formula, symmetry, system, functional, remark, formation energy [eV]
NbMo11Al4, "Amm2, No. 38", "neutral Nb antisite on the Mo site (NbMo) (site 1 of 6), 32 atoms per supercell, pure elements as reference", PBEsol, -, -0.01
La3Sb, "Pm-3m, No. 221", "neutral N interstitial (N_i), 32-atom host supercell, Sb-rich regime", HSE06, doubtful: it includes the strain energy of another functional's geometry, -2.10
SrAg2Te2, "P-3m1, No. 164", "neutral Te vacancy (VTe), 45 atoms per supercell, pure elements as reference", HSE06, doubtful: it includes the strain energy of another functional's geometry, 2.48
Cd8Se5Te3, "P3m1, No. 156", "neutral Se interstitial (Se_i), 48 atoms per supercell, pure elements as reference", r²SCAN, -, 1.31
HfPd9Bi2, "P4/mmm, No. 123", "neutral Hf interstitial (Hf_i), 24 atoms per supercell, pure elements as reference", PBEsol, -, 6.36
Rb2As3, Fmmm, "neutral As vacancy (site 2 of 2), 30-atom cell, As-rich", PBEsol, -, 1.05
Nb2WS5Se, Cm, "neutral W vacancy, 36-atom cell, from the pure elements", r²SCAN+D3(BJ), -, 5.51
LiRh4GaO8, "F-43m, No. 216", "neutral Ga antisite on the Li site (GaLi), 56 atoms per supercell, pure elements as reference", PBEsol, -, 2.50
S, "P2_12_12_1, No. 19", "neutral monovacancy (VS) (site 2 of 4), 32 atoms per supercell, pure elements as reference", PET-OMAD-S+D3(BJ) (machine-learned potential), -, 0.27
Pt5Pd3, "R-3m, No. 166", "neutral Pd vacancy (VPd), 32-atom host supercell, Pd-rich regime", HSE06, doubtful: it includes the strain energy of another functional's geometry, 0.81
Li3SrNb4O12, "Im-3, No. 204", "neutral Sr antisite on the Li site (SrLi), 40 atoms per supercell, pure elements as reference", LDA, doubtful: it includes the strain energy of another functional's geometry, -1.48
HfTi4Al2C3, "R-3m, No. 166", "neutral Al vacancy (VAl), 40 atoms per supercell, pure elements as reference", SG4, doubtful: it includes the strain energy of another functional's geometry, 3.00